First-principles data

derived from a calculation of effective masses (r²SCAN on HSE06's structure, without spin-orbit coupling) predicts that TlCdF3 (Pm-3m) has a heavier-to-lighter carrier mean effective mass ratio (r2SCAN) of 1.77.

r²SCAN predicts that LiLaGe₂ (Pnma) has a root-mean-square band velocity at EF of 3.68 10⁵ m/s and a plasma frequency anisotropy ωp,max/ωp,min of 1.71.

r²SCAN+rVV10 gives BaSnS₂ (P2₁/c) a magnetic moment per atom of 0.00 μB/atom.

r²SCAN predicts that Ho₂ZnTiO₆ (Pmc2₁) has an E_f of -3.34 eV atom⁻¹.

linear response in PBEsol gives RbIr₂Sb₂ (I4/mmm) an electron-phonon coupling constant λ of 0.40.

r²SCAN gives Ca2TiSnO6 (P21/c) a theoretical Kane energy at the minimum direct band gap of 0.62 eV.

r²SCAN predicts that OsBeGe (Fdd2) has a density of 12.31 g/cm³, an energy above the lowest-energy combination of other phases of 13 meV atom⁻¹ and a cohesive energy of 5.42 eV atom⁻¹.

HSE gives Te₂SO₇ (Pmn2₁) a theoretical minimum direct band gap of 5.01 eV.

LDA gives Pd₃ZnIn₂ (P-3m1) (compare: mixture) a V0 (LDA) of 15.56 Å³ per atom and an E_f (LDA) of -0.532 eV atom⁻¹.

r²SCAN+rVV10 predicts that Rb₂HgF₄ (I4/mmm) has a density of 5.26 g/cm³, an energy above the lowest-energy combination of other phases of 12 meV atom⁻¹ and a cohesive energy of 3.26 eV atom⁻¹.

r²SCAN predicts that rhombohedral BiAlO3 (R3c) has a bulk elastic modulus of 133 GPa.

r²SCAN predicts that MgIn₃ (Pm-3m) has a theoretical Eg of 0.00 eV.

HSE gives Rb₂InSbO₃ (R3m) a magnetic moment per atom of 0.00 μB/atom.

the Wannier-Mott model (on r²SCAN's masses and permittivity) gives NaCu₃Te₂ (R-3m) a Wannier-Mott exciton radius of 67.0 angstrom and a Wannier–Mott exciton Rydberg energy Ry* of 0.011 eV.

r²SCAN+rVV10 gives NaBiZn2Te4 (P-3m1) an E_f of -0.53 eV atom⁻¹.

HSE gives AlSCl (P2₁/c) a theoretical Eg of 5.73 eV.